{"compound": "am-Ga2O3", "system": "Ga atom (bonded to 4 O; 3.29 Å from the defect) at an O vacancy holding one H (charge +1; as H on metal; the missing O was bonded to 3 Ga; nearest metals Ga at 1.9 Å, Ga at 2.2 Å, Ga at 2.2 Å, Ga at 3.2 Å and Ga at 3.4 Å)", "method": "LAK on r²SCAN geometries", "remark": "such values missed their lab check; a learned potential made the glass", "quadrupole coupling C_Q of ⁷¹Ga [MHz]": 8.6}
{"compound": "amorphous oxide of In and Ga in the atomic ratio 1:5", "system": "Ga atom (bonded to 4 O at 1.84 to 1.91 Å) (the lower in coupling of 2 such), defect-free, quenched sample 8", "method": "LAK on r²SCAN geometries", "remark": "such values missed their lab check; a learned potential made the glass", "quadrupole coupling C_Q of ⁷¹Ga [MHz]": -17.7}
{"compound": "amorphous oxide of Ga and Zn in the atomic ratio 1:1", "system": "Ga atom (bonded to 4 O; 3.90 Å from the defect) at interstitial H (charge -1; as a hydroxyl; nearest metals Zn at 2.2 Å, Zn at 2.3 Å, Ga at 2.4 Å, Ga at 2.5 Å and Zn at 2.6 Å)", "method": "HSE06 on r²SCAN geometries", "remark": "such values missed their lab check; a learned potential made the glass; metals trap two of the electrons; includes a lasting rearrangement of the glass", "quadrupole coupling C_Q of ⁷¹Ga [MHz]": 18.4}
{"compound": "amorphous oxide of Ga and Zn in the atomic ratio 5:1", "system": "Ga atom (with a share of the trapped electrons; neighbours O at 1.87, 1.98 and 2.02 Å; nearest metal Ga at 2.55 Å; 1.49 Å from the defect) at an O vacancy (charge 0; the missing O was bonded to 3 Ga; nearest metals Ga at 1.5 Å, Ga at 1.7 Å, Ga at 2.9 Å, Ga at 3.0 Å and Zn at 3.5 Å)", "method": "LAK on r²SCAN geometries", "remark": "such values missed their lab check; a learned potential made the glass", "quadrupole coupling C_Q of ⁷¹Ga [MHz]": -25.2, "field-gradient asymmetry η": 0.65}
{"compound": "amorphous indium gallium zinc oxide with an atomic ratio of In:Ga:Zn = 1:4:1", "system": "Ga atom (bonded to 4 O; 3.01 Å from the defect) at an O vacancy (charge +2; the missing O was bonded to 1 In and 2 Ga; nearest metals Ga at 2.6 Å, In at 2.6 Å, Ga at 2.8 Å, Ga at 3.0 Å and Ga at 3.2 Å)", "method": "HSE06 on r²SCAN geometries", "remark": "such values missed their lab check; a learned potential made the glass", "quadrupole coupling C_Q of ⁷¹Ga [MHz]": 26.2}
{"compound": "amorphous oxide of In and Ga in the atomic ratio 1:2", "system": "Ga atom (bonded to 5 O; 3.64 Å from the defect) at an O vacancy (charge +2; the missing O was bonded to 1 In and 2 Ga; nearest metals Ga at 2.4 Å, In at 2.5 Å, Ga at 2.5 Å, In at 3.1 Å and Ga at 3.6 Å)", "method": "r2SCAN meta-GGA", "remark": "such values missed their lab check; a learned potential made the glass; includes a lasting rearrangement of the glass", "quadrupole coupling C_Q of ⁷¹Ga [MHz]": 15.5, "field-gradient asymmetry η": 0.26}